First-principles data

## monoclinic zirconium titanate (P2/c, no. 13), biaxial ε∥ = +2%, (010) plane
DFT (PBE) results
energy relative to the unstrained cell: 5.938 meV/atom
mean in-plane stress, positive in tension: 3.607 GPa

## 1T-hafnium(IV) selenide, biaxial ε∥ = +2%, (0001) plane
PBE+D3(BJ) results
energy relative to the unstrained cell: 7.322 meV/atom
mean in-plane stress, positive in tension: 2.616 GPa

## orthorhombic Ga2AsSb (Pmm2, no. 25), (001) plane strained biaxially by +2%, remaining dimensions unchanged
DFT (PBE) results
energy relative to the unstrained cell: 7.510 meV/atom
mean in-plane stress, positive in tension: 2.212 GPa

## trigonal Al2GaYN4 (P3m1, no. 156), -1% axial strain in the [0001] direction
PET-OMat-S+D3(BJ) (machine-learned potential) results
energy relative to the unstrained cell: 1.042 meV/atom
uniaxial stress, positive in tension: -2.403 GPa

## Zr3NbC4 (R-3m), -1.2% uniaxial strain along [1-100]
SevenNet-0 (machine-learned potential) results
energy relative to the unstrained cell: 1.936 meV/atom
uniaxial stress, positive in tension: -4.010 GPa

## tetragonal MoTiZr2N4 (I-4m2, no. 119), biaxial ε∥ = +2%, (001) plane
PET-OMAD-S (machine-learned potential) results
energy relative to the unstrained cell: 15.32 meV/atom
mean in-plane stress, positive in tension: 10.64 GPa

## TiO2-II (Pbcn), +1.6% uniaxial strain along [001], other dimensions held
Buckingham (force field) results
energy relative to the unstrained cell: 2.991 meV/atom
uniaxial stress, positive in tension: 5.904 GPa

## TiTaRu2 (P4/mmm), +1% uniaxial strain along [001], other dimensions held
SevenNet-l3i5 (machine-learned potential) results
energy relative to the unstrained cell: 1.395 meV/atom
uniaxial stress, positive in tension: 2.878 GPa

## trigonal Mn2CaAs2 (P-3m1, no. 164), biaxial ε∥ = -1%, (0001) plane
SevenNet-0 (machine-learned potential) results
energy relative to the unstrained cell: 0.889 meV/atom
mean in-plane stress, positive in tension: -0.751 GPa

## Ga6SbAs5 (P3m1), +3% biaxial strain in the (11-20) plane
GFN1-xTB (tight binding) results
energy relative to the unstrained cell: 14.71 meV/atom
mean in-plane stress, positive in tension: 3.123 GPa

## rhombohedral Hg3Cd3MgTe7 (R3m, no. 160), (0001) plane strained biaxially by +2%, remaining dimensions unchanged
DFT (PBEsol) results
energy relative to the unstrained cell: 7.429 meV/atom
mean in-plane stress, positive in tension: 1.741 GPa

## cuprous iodide, sheet, uniaxial strain εyy = +1.5%, y in-plane and ⊥ shortest lattice vector
PET-OMat-S (machine-learned potential) results
energy relative to the unstrained cell: 0.902 meV/atom
uniaxial stress, positive in tension: 0.450 N/m

## tetragonal Ru2CaSrO6 (I-42m, no. 121), (100) plane strained biaxially by +3%, remaining dimensions unchanged
MACE-MPA-0 (machine-learned potential) results
energy relative to the unstrained cell: 24.14 meV/atom
mean in-plane stress, positive in tension: 9.868 GPa

## m-zirconium oxide, +1% axial strain in the [010] direction
rigid-ion Morse (force field) results
energy relative to the unstrained cell: 1.139 meV/atom
uniaxial stress, positive in tension: 3.181 GPa

## NaAg3I4 (P-43m), -0.75% biaxial strain in the (001) plane
PET-MAD-S 1.6 (machine-learned potential) results
energy relative to the unstrained cell: 0.076 meV/atom
mean in-plane stress, positive in tension: -0.054 GPa

## bayerite H3AlO3 (P21/c), -3% biaxial strain in the (100) plane, other dimensions held
MACE-MPA-0+D3(BJ) (machine-learned potential) results
energy relative to the unstrained cell: 11.06 meV/atom
mean in-plane stress, positive in tension: -8.612 GPa